| Formula | Symmetry | Functional | Result |
|---|---|---|---|
| BaSr2MnS4 | Cmcm, no. 63 | r2SCAN+rVV10 | energy offset ΔE to the next same-spin valence band 0.11 eV |
| ScMg4Pt5 | P4/mmm, no. 123 | r2SCAN | average Sc Bader charge 1.68 e; average Mg Bader charge 1.63 e; average Pt Bader charge -1.64 e |
| FeSi-type ZrSb | - | r2SCAN | DOS at the Fermi level 0.44 per eV per atom |
| La2Au4GaAl3 | P-4m2, no. 115 | r2SCAN | reflectance at 450 nm 50 %; reflectance at 550 nm 56 %; reflectance at 633 nm 56 %; reflectance at 650 nm 57 % |